crystal; space group; case; functional; N(E) within ~0.2 eV of E_F [states/eV per atom]
GaAl3As4; P2/m, monoclinic; biaxial ε_∥ = +2%, (100) plane; r2SCAN meta-GGA; 0.233